NiPtCo (#44), (010) facet, 9.1 Å thin film
functional: vdW-DF-cx
remark: doubtful: it includes the strain energy of another functional's geometry
surface energy: 2.90 J/m²

ordered Si$_{0.5}$Ge$_{0.25}$Sn$_{0.25}$ (#156), (11-20) facet, H-passivated thin film, t = 6.2 Å
functional: HSEsol
calculated smallest direct gap: 3.055 eV

ordered Ga$_{0.5}$Al$_{0.5}$As (#156), titanium atom occupying a gallium lattice site (Ti$_\text{Ga}$) (site 3 of 3), substitution level 1/9
functional: DFT-PBE
remark: doubtful
calculated widest gap near the Fermi level: 0.411 eV

NiRuGe$_2$ (#4)
functional: DFT-PBE
remark: doubtful
density of states within about 0.2 eV of the Fermi level: 0.210 states/eV per atom